First-principles data

CaZn intermetallic (#221) by PBEsol → volume 24 Å³ per atom
GaInB2N4 (#121), -0.8% biaxial strain in the (110) plane by r²SCAN → volume 9 Å³ per atom
Al2BPAs2 (#156), at 12 GPa by SCAN+rVV10 → volume 17 Å³ per atom
mercury zinc sulfide Hg3ZnS4 (#160) by r²SCAN → volume 24 Å³ per atom
cesium tin mercury bromide Cs2SnHgBr6 (#148), +1.2% biaxial strain in the (0001) plane by r²SCAN → volume 37 Å³ per atom
Y4AuZn (P4/mmm) by WC → volume 25 Å³ per atom
cadmium zinc telluride Cd3ZnTe4 (#25) by HSE06 → volume 34 Å³ per atom
calcium magnesium vanadium iodide CaMgVI6 (#149), +2% biaxial strain in the (0001) plane by r²SCAN+D3(BJ) → volume 37 Å³ per atom